lawsonite (CaAl2Si2O7(OH)2·H2O) in Cmcm, #63
functional: AM05
calculated least direct gap: 5.31 eV

LiSrAlF6 in P-31c
functional: PBEsol
bulk modulus: 63 GPa